Within r²SCAN molecular dynamics, the recoil ejection of HCl from the surface of initially bare monoclinic HfO2(-111), then modified (added HCl: 10.7 per nm²) (kick along the outward normal to the group HCl as a whole, which has no covalent bonds to the surface and whose Cl lies 2.95 Å below the highest atom, 1.31 nm² cell at 0 K, one trajectory after a recoil of 0.4301 eV) (remark: may be off, as the trajectory didn't conserve energy well) is found to have a maximum substrate atom displacement at the moment of HCl escape of 0.22 angstrom.

Within rev-vdW-DF2, the reaction Ru(Me-amd)2(CO)2* → Ru(CH3NC(CH3)NCH2)(Me-amd)(CO)2* + H* on Ru(10-15) precovered with 5.9 Si per nm² (1.69 nm² cell, Me-amd: N,N'-dimethylacetamidinate) is found to have a dTS(C-H), breaking bond of 1.52 angstrom, a ν‡ (magnitude of the imaginary frequency, fixed slab) of 841 cm⁻¹, a total net Bader charge of the adsorbed species in the TS geometry of -0.87 e and a zero-point energy correction to the forward activation energy of -0.20 eV.

the SiH3Cl* → SiH3* + Cl* step on Co/Si-terminated CoSi(100) carrying 2.6 preadsorbed acetylacetonate (acac) ligands per nm² (1.56 nm² cell, acac: acetylacetonate) was studied in rev-vdW-DF2 (remark: this method missed its lab check on clean surfaces' barriers; the barrier may be too high, as the path starts above the reactants' lowest state), where its forward activation barrier from the adsorbed reactant equals 0.67 eV, its activation energy of the reverse reaction from the separately adsorbed products equals 0.82 eV and its Ea,app (from the gas-phase reactant) equals 0.18 eV.

Within DFT-HSE06, In on P's site near the interface of pseudomorphic In0.5Ga0.5As on InP(001) (2.1 Å into the InP from interface 1, at a site bonded to 4 In, Fermi level at the VBM of In0.5Ga0.5As, against tetragonal In and black P) (remark: one site in one model; a hybrid's energy for a metal is a doubtful reference; not checked against measurements) is found to have a defect formation energy E_f for q = +2 of 2.91 eV, a defect formation energy E_f for q = +1 of 2.76 eV, a defect formation energy E_f for q = 0 of 2.91 eV, a defect formation energy E_f for q = -1 of 3.39 eV and a defect formation energy E_f for q = -2 of 4.28 eV.

Within r²SCAN+rVV10, the reaction P=O + HCl → P(Cl)-OH of one molecule with one P=O bond in phosphorus-doped oxide (PSG) with 1 P per 8 Si (Si32P4O74 cell) (one typical site, bond length 1.45 Å, first shell of attacked P: O at 1.45, 1.57, 1.57, 1.58 Å, first shell of double-bonded O: 1 P) (remark: barely checked against measurements; the glass is a bond-switching model; probably about 0.2 eV too low, to judge by coupled cluster on molecules) is found to have a saddle-point energy (isolated molecule + pristine glass taken as zero) of 1.05 eV and a reaction barrier measured from the molecule's most stable state beside the bond of 1.30 eV.

Within DFT-r2SCAN, an O atom (bonded to 2 Ga and 1 Zn; 2.70 Å from the defect) at an O vacancy holding one H (charge +1; as H on metal; the missing O was bonded to 1 Ga and 3 Zn; nearest metals Zn at 1.6 Å, Ga at 2.3 Å, Zn at 2.5 Å, Ga at 3.0 Å and Zn at 3.2 Å) in amorphous InGaZnO_x (In/Ga/Zn molar ratio 1/3/6) (remark: such values missed their lab check; a learned potential made the glass) is found to have a NQCC C_Q for ¹⁷O of 6.19 MHz and a η (EFG) of 0.09.

Within PBEsol on HSE06 geometries, gallium on the zirconium site in m-ZrO2 (defect charge +2, electron spin 3/2, point symmetry ~C1) (remark: a lower, rearranged state exists) is found to have a total spin population on the Ga atoms of -0.01 electrons, a total spin population on the O atoms of 3.10 electrons and a total spin population on the Zr atoms of -0.09 electrons.

An O atom (bonded to 2 Ga and 2 Zn; 3.84 Å from the defect) at interstitial H (charge -1; as H on metal; nearest metals Ga at 1.6 Å, Zn at 2.5 Å, Zn at 3.0 Å, Zn at 3.1 Å and Zn at 3.2 Å) in amorphous Ga-Zn oxide (Ga:Zn = 2:1) was studied in LAK on r²SCAN geometries (remark: such values missed their lab check; a learned potential made the glass; usually not the lowest form at this charge), where its NQCC C_Q for ¹⁷O equals 3.93 MHz.

Bismuth on the aluminum site in alpha-Al2O3 (space group R-3c, no. 167) (1×10²⁰ cm⁻³ of defects in the +2 charge state, neglecting phonon-carrier scattering) was studied in HSE06 (partly with r²SCAN force constants) + T-matrix and Boltzmann transport (remark: the same calculation in r2SCAN missed its lab check on dopants that give free carriers), where its mean inverse phonon lifetime at 2 THz from the defect mass difference alone equals 6.6 ns⁻¹, its mean inverse phonon lifetime at 3 THz from the defect mass difference alone equals 150 ns⁻¹, its mean inverse phonon lifetime at 4 THz from the defect mass difference alone equals 480 ns⁻¹, its mean inverse phonon lifetime at 6 THz from the defect mass difference alone equals 75 ns⁻¹, its mean inverse phonon lifetime at 8 THz from the defect mass difference alone equals 67 ns⁻¹ and its mean inverse phonon lifetime at 12 THz from the defect mass difference alone equals 42 ns⁻¹.

C2H4 adsorbed on Al-terminated NiAl(100) was studied in rev-vdW-DF2 (remark: this method missed its lab check), where its ΔE_ads (negative for stable adsorption) equals -1.80 eV and its energy of formation from CH4(g) and H2(g) equals 0.55 eV.

A W atom (in Cl3W; bonded to 3 Cl, and to 4 Ta of the surface) of the adsorbed product of the step WCl4* → WCl3* + Cl* (earlier: WCl5 dissociates at its bond to Cl) on bare Ta(110) (coverage 0.81 per nm²) was studied in r²SCAN+rVV10 (remark: the product may have lower forms), where its shortest W–Cl bond equals 2.53 angstrom, its longest W–Cl bond length equals 2.75 angstrom, its shortest W–Ta bond length to the surface equals 2.54 angstrom, its largest W(adsorbate)–Ta(surface) bond distance equals 3.08 angstrom and its vertical offset Δz from the highest non-H atom of the pre-adsorption surface equals 1.8 angstrom.

The band of the symmetric C-H stretch of CH3 bonded to Si (3 modes per cell) at the reacting site before the step O-SiMe3* + WF6 → O-WF5* + SiMe3F (earlier: SiMe3(NMe2) binds at O-H and loses NMe2 as HNMe2) on α-cristobalite SiO2(101) surface with 4.9 single silanol groups per nm² (lateral cell size 1.6 nm²) was studied in DFT-PBEsol (remark: such values missed their lab check in r2SCAN+rVV10), where its intensity-weighted band centre (harmonic) equals 2945 cm⁻¹.

Within r²SCAN ΔSCF, a Zn atom (neighbours O at 1.96, 1.99, 2.04 and 2.04 Å; nearest metal Ga at 2.66 Å; 2.51 Å from the defect) at interstitial H (charge +1; as a hydroxyl; nearest metals Ga at 2.3 Å, Ga at 2.4 Å, Zn at 2.5 Å, Zn at 2.6 Å and Ga at 3.1 Å) in amorphous In-Ga-Zn oxide (In:Ga:Zn = 1:4:1) (remark: not checked against measurements; a learned potential made the glass; without the cell's charged background, about 0.2 eV higher per unit of positive charge) is found to have a ΔBE(Zn 2p) relative to the Zn mean in the defect-free film of 0.03 eV.

An interstitial silver atom in rutile MgF2 (space group P4_2/mnm, no. 136) was studied in G0W0@r²SCAN + r²SCAN relaxation energies (remark: a lower state may be missing; less sure for a partly filled d or f shell; the host's gap may be too narrow; the guest may have taken a host atom's site; not converged with the cell's size; not checked against measurements), where its transition level (−/+) above Ev equals 9.29 eV.

Within r²SCAN+rVV10, the removal of one surface atom as AuCl3(g) on gold (111) surface, bare before adsorption, with 20.6 × 10¹⁴ Cl atoms/cm² adsorbed (lateral cell area of 0.87 nm²) (remark: not checked against measurements; a lower structure may exist; a rebuilt layer, which a real surface needn't reach; an upper bound) is found to have an energy required for removal at the least strongly held site found, any ligands being taken from the surface of 1.93 eV.

The reaction Ga-O + CH3OH → Ga-OCH3 + H-O of one molecule with one Ga-O bond in amorphous InGaZnO4 network (at one 1.91 Å bond picked for a low transition state, with the attacked Ga bonded to 5 O, and the leaving O to 2 Ga and 1 In at angles of 104° and 105° to the bond, with the molecule beside it, before it reacts) was studied in r²SCAN+rVV10 (remark: a learned potential made the glass; other bonds change too), where its net charge on the attacked Ga by Bader partitioning equals 1.94 e, its net Bader charge on the departing O equals -1.29 e, its atoms-in-molecules (AIM) net charge of the molecule's oxygen equals -1.22 e and its atoms-in-molecules (AIM) net charge of the transferred hydrogen equals 0.64 e.

Chlorine on the oxygen site adjacent to calcium on the gallium site in β-Ga2O3 (charge +1, spin 1/2, on the O site with 3 Ga at a mean 1.91 Å and the Ga site with 6 O at a mean 2.00 Å, about C1 symmetry, nucleus: Ga with 4 O at 1.81 to 1.91 Å, 1.91 Å from the atom with the most spin) was studied in DD-PBE0 on HSE06 geometries, where its ⁶⁹Ga nuclear quadrupole coupling eQV_zz/h equals 32.1 MHz and its integrated spin magnetization in the atom's Voronoi volume equals -0.005 electrons.

Within LAK on r²SCAN geometries, a Zn atom (bonded to 3 O; to 4 O without the defect; 3.34 Å from the defect) at an O vacancy holding one H (charge +1; as H on metal; the missing O was bonded to 1 Ga and 3 Zn; nearest metals Zn at 1.7 Å, Zn at 2.3 Å, Zn at 2.5 Å, Zn at 2.6 Å and Ga at 3.3 Å) in amorphous Ga-Zn mixed oxide with a molar Ga-to-Zn ratio of 1:2 (remark: such values missed their lab check; a learned potential made the glass; includes a lasting rearrangement of the glass) is found to have a zinc-67 quadrupolar coupling C_Q of 57.7 MHz.

Ag on Zn's site next to Al on Zn's site in wurtzite ZnO (space group P63mc) (in its lowest form at each charge) was studied in DD-r²SCAN (remark: not checked against measurements), where its donor level (0/+) above Ev equals 1.15 eV, its dε(+1/0)/dP, referenced to the VBM equals -1 meV/GPa and its pressure coefficient of the energy separation from the (+1/0) level up to the CBM equals 16 meV/GPa.

Within HSE06 on r²SCAN geometries, a Zn atom (bonded to 3 O; to 4 O without the defect; 2.71 Å from the defect) at an O vacancy (charge +2; the missing O was bonded to 1 Ga and 3 Zn; nearest metals Ga at 2.0 Å, Zn at 2.1 Å, Zn at 2.6 Å, Zn at 2.7 Å and Ga at 3.2 Å) in amorphous Ga-Zn oxide (Ga:Zn = 1:5) (remark: such values missed their lab check; a learned potential made the glass) is found to have a zinc-67 quadrupolar coupling C_Q of 46.7 MHz.

the cleavage of the Si–Si bond in the Si cluster model SiH(SiH3)2-SiH3 by aqueous OH⁻ (plus 2 explicit H2O, etchant conc. 1 M, proceeding associatively) was studied in DLPNO-CCSD(T)/CBS//B3LYP-D4 plus ωB97M-V/SMD solvation (remark: this method missed its lab check), where its free energy of the product complex with respect to the isolated reactants at 25 °C equals -58.7 kJ/mol.

An O atom (bonded to 2 Ga and 1 Zn; 2.87 Å from the defect) at interstitial H (charge +1; as a hydroxyl; nearest metals Ga at 2.4 Å, Zn at 2.4 Å, Ga at 3.0 Å, Zn at 3.1 Å and Zn at 3.5 Å) in amorphous Ga-Zn oxide (Ga:Zn = 1:1) was studied in DFT-r2SCAN (remark: not checked against measurements; a learned potential made the glass; without the cell's charged background, about 0.2 eV higher per unit of positive charge; with the core hole its sign may differ), where its initial-state O 1s core-level binding energy shift relative to the O average in the defect-free film equals -0.01 eV and its O 1s binding energy shift in the initial-state approximation, relative to the same atom without the defect equals 0.02 eV.

Within r²SCAN ΔSCF on r²SCAN+rVV10 geometries, an F atom (bonded to C) of intact adsorbed CF3 on bare Mo(110) surface (at a coverage of 0.89/nm²) (remark: not checked against measurements) is found to have a ΔBE(F 1s) vs. F bonded to H in HF(g) (adsorbate-free surface work function Φ added) of -2.66 eV, a F 1s BE shift, initial-state part (adsorbate-free surface WF added, reference: F bonded to H in gas-phase HF) of 1.46 eV and an electronic relaxation part of the work-function-corrected fluorine 1s XPS shift vs. F attached to H in HF vapour (Φ of the adsorbate-free surface added) of -4.12 eV.

Within r²SCAN ΔSCF on r²SCAN+rVV10 geometries, a surface O atom (bonded to 2 Ir, and to Ru of the adsorbate; 0.4 Å above the adsorbate-free surface's top heavy atom) beside the adsorbed product of the step Ru(EtCp)2 → Ru(EtCp)* + EtCp* on Ir(111) with a quarter monolayer of O adsorbed at fcc hollows in a (2×2) pattern (at a coverage of 0.98/nm²) (remark: its lab check passed, but had no case like this; the product may have lower forms) is found to have an O 1s binding energy (referenced to the Fermi level, calibrated to one measured line) of 529.86 eV.

Within DFT-r2SCAN, an O atom (bonded to 2 In and 1 Ga; 3.55 Å from the defect) at interstitial H (charge +1; as a hydroxyl; nearest metals In at 2.6 Å, In at 2.6 Å, In at 3.0 Å, In at 3.4 Å and In at 3.4 Å) in amorphous In-Ga oxide (In:Ga = 1:1) (remark: not checked against measurements; a learned potential made the glass; without the cell's charged background, about 0.2 eV higher per unit of positive charge; with the core hole its sign may differ) is found to have an initial-state O 1s core-level binding energy shift relative to the O average in the defect-free film of 0.13 eV and an O 1s binding energy shift in the initial-state approximation, relative to the same atom without the defect of 0.17 eV.

Within PBEsol on r²SCAN geometries, an interstitial platinum atom in vanadium nitride V2N (space group P-31m, no. 162) (remark: not checked against measurements) is found to have a dissolution energy of Pt, referenced to bulk Pt of 4.89 eV.

Within r²SCAN with semicore states, an O atom (bonded to 2 In and 1 Zn at 1.95 to 2.15 Å) in amorphous In-Zn oxide (In:Zn = 1:1) (defect-free, quenched sample 5) (remark: such values missed their lab check; a learned potential made the glass) is found to have a NQCC C_Q for ¹⁷O of 2.92 MHz.

An interstitial hydrogen atom adjacent to aluminum on the silicon site in zircon-type HfSiO4 (defect charge -1, electron spin 1/2, point symmetry ~C1) was studied in DFT-HSE06 (remark: this charge is never the stable one), where its total spin population on the Al atoms equals 0.00 electrons, its total spin population on the H atoms equals 0.60 electrons, its total spin population on the Hf atoms equals 0.01 electrons, its total spin population on the O atoms equals 0.38 electrons and its total spin population on the Si atoms equals 0.00 electrons.

Within DFT-r2SCAN, an interstitial hydrogen atom adjacent to phosphorus on the carbon site in 4H-SiC (C site with quasi-cubic stacking, spin magnetic moments of 1 μB in the +1 charge state and 0 μB in the 0 charge state, with the +1 state in a metastable atomic configuration) (remark: one charge is never the lowest (negative U); such energies were too low in their lab check) is found to have a vertical PL energy, conduction band electron captured by the defect at q = +1 of 1.96 eV and a vertical photoionisation energy for hole release from charge state +1 of 0.65 eV.

the aqueous reaction of water with the InN model cluster In(NH2)2(NH3)-NHIn(NH2)2(NH3) that breaks the In–N bond (neat H₂O, hydrolytic route, 3 added explicit H₂O) was studied in ωB97M-V/SMD//B3LYP-D4 (remark: this method missed its lab check; the metal has fewer neighbors than in many solids, so may react far more easily than its film; the metal may hold too few waters; ωB97M-V's barriers on metals are below measured ones; forms with a further bridge, which can be much lower, were left out), where its gas-phase electronic contribution to the activation free energy at 25 °C equals 60.7 kJ/mol, its continuum solvation contribution to the Gibbs energy of activation at 25 °C equals -18.3 kJ/mol, its zero-point energy contribution to the Gibbs free energy of activation at 25 °C equals -0.7 kJ/mol, its thermal enthalpy term ΔH‡_therm of the Gibbs energy of activation at 25 °C equals -1.8 kJ/mol and its −TΔS‡ at 25 °C equals 2.8 kJ/mol.

the nonpolar orthorhombic Pbcn polymorph of HfO2 at cation fractions of 6.25% Al and 6.25% Ta (0% biaxial strain relative to the polar phase's (001) plane, lowest-energy orientation for this phase, one Hf28Al2Ta2O64 SQS cell) was studied in DFT (LDA) (remark: not checked against measurements), where its shortest pseudocubic lattice parameter equals 4.941 angstrom, its intermediate pseudocubic lattice parameter equals 5.178 angstrom and its maximum pseudocubic lattice parameter equals 5.507 angstrom.

CH3CHCH2 adsorbed on Si-terminated PtSi(011) (axes b < a < c) with 12.7 Pt per nm² adsorbed beforehand (simulation cell of 1.58 nm² in the surface plane) was studied in RPBE//rev-vdW-DF2 (remark: the same calculation in rev-vdW-DF2 missed its lab check on clean surfaces; the surface itself rearranges; the layer rearranges into a lower form than its reference; the layer has a lower arrangement that the search missed; the layer is metastable), where its ΔE_ads (negative for stable adsorption) equals -0.42 eV.